First-principles data

Task: estimate the transition-state theory on rev-vdW-DF2//r2SCAN+rVV10 result for the reaction BH2* + H* → BH* + H2(g) (elimination from an adsorbed fragment; the group's H leaves with the other site's H) at two neighbouring atoms of a step's edge (Si-BH2 and Si-H) on otherwise H-covered Si(001)-2×1 with unrebonded SB steps (4.73 nm² cell) (remark: not checked against measurements; a spin crossing wasn't calculated).
Answer: log10(k/s⁻¹) at 400 °C -4.1, log10(k/s⁻¹) at 600 °C -0.2, log10(k/s⁻¹) at 800 °C 2.4 and log10(k/s⁻¹) at 1000 °C 4.1

Task: estimate the transition-state theory on r2SCAN+rVV10 result for the reaction N2H4(g) + H* → N2H3* + H2(g) (exchange with a surface group; the molecule's H atom bonds to the surface group's H atom, and the rest of the molecule stays on the surface) at a surface In atom on H-covered InN(0001) (H on three top atoms in four, 1.30 nm² cell) (remark: not checked against measurements; other bonds change too).
Answer: log10[k(400 °C)/s⁻¹], starting from the adsorbed state 7.4, log10[k(550 °C)/s⁻¹], starting from the adsorbed state 8.5 and log10[k(700 °C)/s⁻¹], starting from the adsorbed state 9.2

Q: What does transition-state theory on HSE06-D3(BJ)//r2SCAN+rVV10 with a ωB97M-V cluster correction give for the reaction O-SiH3* + MeNH2 → O-SiH2(NHMe)* + H2 (co-reactant's ligand exchange; following O-H* + SiH3(NiPr2) → O-SiH3* + HNiPr2; the grafted Si is bonded to one O of the surface) on α-cristobalite SiO$_{2}$(101) at a hydroxyl coverage of 4.9 nm⁻² (one OH per silanol Si) (periodic cell with a 1.63 nm² cross section) (remark: r2SCAN+rVV10 missed its lab check on barriers; a higher saddle may lie on the way)?
A: The base-10 log of the elementary-step rate constant, in s⁻¹, from the adsorbed initial state at 300 °C is -2.2 and the base-10 log of the elementary-step rate constant, in s⁻¹, from the adsorbed initial state at 400 °C is -0.4.

Q: What does transition-state theory on r2SCAN+rVV10 give for the etch step (*GeH)(*Si)2Si(OH) + H2O(g) + H2O(g) → (*GeH)(*Si)Si(OH)2 + *SiH + H2O(g) (H2O breaking the Si-Si back bond, with a second H2O as the proton's relay) on Si0.5Ge0.5(100), with OH on each dimer's Si and H on its Ge, on alternate sides of the row (at the Si that starts bonded to O at 1.66, Si at 2.35, Si at 2.36 and Ge at 2.47 Å, whose 2.36 Å bond breaks, 1.22 nm² cell) (remark: this method missed its lab check on barriers; one random arrangement of the alloy)?
A: The log base 10 of the per-second reaction rate constant of the adsorbed species at 25 °C is -17.3, the log base 10 of the per-second reaction rate constant of the adsorbed species at 250 °C is -5.4 and the log base 10 of the per-second reaction rate constant of the adsorbed species at 600 °C is 0.9.

Task: estimate the transition-state theory on RPBE//r2SCAN+rVV10 result for the etch step *Ga + *AsH + HF(g) + NH3(g) → *Ga-F + *AsH-H + NH3(g) (HF splitting its H-F bond over Ga and AsH, with NH3 as the proton's relay) on GaAs(110) passivated by one OH on each outermost Ga and one H on each outermost As (lateral cell area of 1.35 nm²) (remark: not checked against measurements; the products lie above the transition state; the surface is metastable, as it has a lower form; this method's largest rise lies between other states).
Answer: log10 of the rate constant (s⁻¹) from an intermediate at 25 °C -9.9, log10 of the rate constant (s⁻¹) from an intermediate at 250 °C 0.8 and log10 of the rate constant (s⁻¹) from an intermediate at 600 °C 6.7

Task: estimate the transition-state theory on rev-vdW-DF2//r2SCAN+rVV10 result for the reaction O-H* + Mn(EtCp)2 → O-Mn(EtCp)* + EtCpH (first ligand exchange) on hydroxylated m-HfO$_{2}$($\bar{1}$11) (2.3 terminal OH nm⁻², 2.3 bridging OH nm⁻²) (1.31 nm² slab cell) (remark: r2SCAN+rVV10 missed its lab check on barriers; a lower path may exist; crowded by its periodic images).
Answer: log10[k(100 °C)/s⁻¹], starting from the adsorbed state 8.3, log10[k(200 °C)/s⁻¹], starting from the adsorbed state 9.3, log10[k(300 °C)/s⁻¹], starting from the adsorbed state 10.0 and log10[k(400 °C)/s⁻¹], starting from the adsorbed state 10.5

Q: What does transition-state theory on ωB97M-V//r2SCAN+rVV10 give for the reaction (O)2InMe* + H2O → (O)2In(OH)* + CH4 (co-reactant's ligand exchange; following O-H* + InMe3 → O-InMe2* + CH4 and then O-H* + O-InMe2* → (O)2InMe* + CH4; the grafted In is bonded to three O of the surface) on hydroxylated bixbyite In$_{2}$O$_{3}$(111) surface with a bridging OH density of 3.4 nm⁻² (1.78 nm² slab cell) (remark: r2SCAN+rVV10 missed its lab check on barriers; the barrier may be largely the molecule's release from another site)?
A: The log10[k(300 °C)/s⁻¹], starting from the adsorbed state is -3.2 and the log10[k(400 °C)/s⁻¹], starting from the adsorbed state is -0.6.

Q: What does transition-state theory on rev-vdW-DF2//r2SCAN+rVV10 give for the reaction SnH3* → SnH2* + H* (decomposition of an adsorbed fragment; the group's H moves to a surface Ge atom that is bonded to its site, and its Sn atom bonds to a surface Ge atom that is bonded to its site) at neighbouring atoms of two dimers in one row (Ge-SnH3 and Ge-H) on otherwise unpassivated Ge(001)-(2×1) (2.56 nm² slab cell) (remark: r2SCAN+rVV10 missed its lab check on barriers; a state with two lone dangling bonds may have a lower, spin-polarized form)?
A: The log10(k/s⁻¹) at 300 °C is 10.4, the log10(k/s⁻¹) at 400 °C is 10.7 and the log10(k/s⁻¹) at 500 °C is 10.9.

Q: What does transition-state theory on HSE06-D3(BJ)//r2SCAN+rVV10 give for the reaction Ga (adatom) + Si (top layer) → Ga (top layer) + Si (adatom) (an adatom's exchange into the top layer) on clean Si0.75Ge0.25(001)-2×1, strained to the lattice of Si (−1.0%) (2.36 nm² cell) (remark: not checked against measurements; a bare dimer is flat rather than buckled in some state; one random arrangement of the alloy)?
A: The log10(k/s⁻¹) at 400 °C is 2.2, the log10(k/s⁻¹) at 600 °C is 4.6, the log10(k/s⁻¹) at 800 °C is 6.1 and the log10(k/s⁻¹) at 1000 °C is 7.2.

Q: What does transition-state theory on r2SCAN+rVV10 give for the reaction WF6 → WF5* + F* (dissociative adsorption) on bare Ir(111) (1.02 nm² cell) (remark: this method missed its lab check on barriers; the saddle may be that of another motion)?
A: The log10[k(300 °C)/s⁻¹], starting from the adsorbed state is 7.1 and the log10[k(400 °C)/s⁻¹], starting from the adsorbed state is 7.7.

Task: estimate the transition-state theory on HSE06-D3(BJ)//r2SCAN+rVV10 result for the etch step *Sn + *OH + HCl(g) + H2O(g) → *Sn-Cl + H2O(g) + H2O(g) (HCl turning OH into H2O, with H2O as the proton's relay) on hydroxylated rutile SnO2(110), with 4.7 terminal OH and 4.7 bridging OH per nm² (periodic slab with a lateral area of 1.29 nm²) (remark: not checked against measurements; a barrierless path may exist; may be too low, as electrons may enter the slab's coarsely sampled conduction band; sensitive to the slab's thickness; the products lie above the transition state).
Answer: log10 of the barrier-crossing rate constant in s⁻¹, from an intermediate, at 25 °C 0.8, log10 of the barrier-crossing rate constant in s⁻¹, from an intermediate, at 250 °C 5.9 and log10 of the barrier-crossing rate constant in s⁻¹, from an intermediate, at 600 °C 8.5

Q: What does transition-state theory on r2SCAN+rVV10 give for the reaction O-H* + ZnEt2 → O-ZnEt* + C2H6 (first ligand exchange) on β-Si3N4(0001) with 6.0 OH and 6.0 NH per nm² (1.50 nm² cell) (remark: this method missed its lab check on barriers)?
A: The log10[k(100 °C)/s⁻¹], starting from the adsorbed state is 3.8, the log10[k(200 °C)/s⁻¹], starting from the adsorbed state is 5.7, the log10[k(300 °C)/s⁻¹], starting from the adsorbed state is 7.0 and the log10[k(400 °C)/s⁻¹], starting from the adsorbed state is 7.9.

Task: estimate the transition-state theory on rev-vdW-DF2//r2SCAN+rVV10 result for the reaction NH2* + H* → NH* + H2(g) (elimination from an adsorbed fragment; the group's H leaves with the other site's H) at two bonded surface atoms (Al-NH2 and N-H) on otherwise unpassivated AlN(10$\bar{1}$0) surface (1.23 nm² slab cell) (remark: not checked against measurements; a structure isn't fully relaxed; the surface rearranged as it relaxed).
Answer: base-10 logarithm of the rate constant (s⁻¹) at 1100 °C, with the start of the path as the reference state -4.3, base-10 logarithm of the rate constant (s⁻¹) at 1350 °C, with the start of the path as the reference state -1.4 and base-10 logarithm of the rate constant (s⁻¹) at 1600 °C, with the start of the path as the reference state 0.7

Q: What does transition-state theory on rev-vdW-DF2//r2SCAN+rVV10 give for the etch step *OH + *OH → *O + H2O(g) (H2O forming from OH and a neighbouring OH; once the site has reacted with 2 HCl) on bare bixbyite Y2O3(111) (1.94 nm² cell) (remark: not checked against measurements; the initial surface may have a lower form; the products lie above the transition state; the saddle may be that of another motion)?
A: The log10 of the barrier-crossing rate constant in s⁻¹ at 25 °C is -22.0, the log10 of the barrier-crossing rate constant in s⁻¹ at 250 °C is -6.7 and the log10 of the barrier-crossing rate constant in s⁻¹ at 600 °C is 1.3.

Task: estimate the transition-state theory on r2SCAN+rVV10 result for the ligand transfer F* + Hacac → acac* + HF, which hands acac to the added Hf atom (originally bonded to 6 F) on HfF4(100) with one added HfF4 unit (1.52 nm² cell) (remark: this method missed its lab check on barriers; a higher saddle may lie on the way; a lower path may exist).
Answer: log10 of the kinetic constant in s⁻¹ for the adsorbed molecule passing over the barrier at 150 °C -8.2, log10 of the kinetic constant in s⁻¹ for the adsorbed molecule passing over the barrier at 250 °C -4.1 and log10 of the kinetic constant in s⁻¹ for the adsorbed molecule passing over the barrier at 350 °C -1.3

Q: What does transition-state theory on RPBE//r2SCAN+rVV10 give for the reaction OMe* + H* → MeOH (ligand's removal by adsorbed hydrogen; following MeOH → OMe* + H*) on bare Pt(111) (1.07 nm² cell) (remark: not checked against measurements; its electronic state is in doubt)?
A: The log10(k/s⁻¹) at 100 °C is 9.1, the log10(k/s⁻¹) at 200 °C is 9.9, the log10(k/s⁻¹) at 300 °C is 10.4 and the log10(k/s⁻¹) at 400 °C is 10.7.